marcasite-type NiSe2 by r2SCAN+rVV10 => G-modulus 51 GPa, Young's modulus 127 GPa